First-principles data

## Ba3MoN4 in Pbca, (100) surface
DFT-r2SCAN results
surface energy: 0.6 J/m²

## NaO₃PbRb in C2/c, #15, (110) facet
DFT-r2SCAN results
surface energy: 0.4 J/m²

## AlCaSi₂ in P3̄m1, #164
DFT-r2SCAN results
magnetic moment: 0.0 μB per atom

## 6H-Ba₃Cr₂MoO₉
DFT-r2SCAN results
formation energy: -2.8 eV per atom

## AsBeLi in P4/nmm, #129
AFQMC on cohesion (with the RPA's size correction) results
cohesive energy by AFQMC: 3.29 eV per atom
share of the cohesive energy that comes from correlation: 38.6 %

## Au₂Pd₇Ta₃ in I4/mmm, #139
DFT-r2SCAN results
formation energy: -0.4 eV per atom

## K₂P in R3̄m, #166
DFT-r2SCAN results
formation energy: -0.4 eV per atom

## AlSbO₄ (aluminum antimonate) in I4̄, #82
DFT-HSE06 results
computed least direct gap: 5.18 eV

## Mo₃Ni₂O₈ in P6₃mc, #186
DFT-HSE06 results
Young's modulus in HSE06: 174 GPa
shear modulus: 64 GPa
bulk modulus: 194 GPa
longitudinal sound speed: 6.67 km/s

## Cs3BAs2 in C2/c
r2SCAN+rVV10 results
bulk modulus: 16 GPa

## Sr3VO6 in P-1
DFT-r2SCAN results
density: 4.40 g/cm³
energy above competing phases: 245 meV/atom
cohesive energy: 5.41 eV/atom
states at Fermi level: 0.36 per eV per atom

## LT-magnesium nickel hydride, (311̄) facet, no spin
DFT-r2SCAN results
surface energy: 0.6 J/m²

## LuO₆V₂ in P1̄, #2
r2SCAN+U results
computed band gap: 1.2 eV

## NbSiTi₂ in Cmcm, #63
DFT-r2SCAN results
magnetic moment: 0.0 μB per atom

## F₁₂KMg₄Na₃ in Pm, #6
DFT-r2SCAN results
formation energy: -3.5 eV per atom

## body-centered orthorhombic beryllium hydride, no spin
r2SCAN+rVV10 results
density: 0.79 g/cm³
cohesive energy: 2.95 eV/atom
experiment: BeH2 (amorphous): density 0.65 g/cm³ (298 K)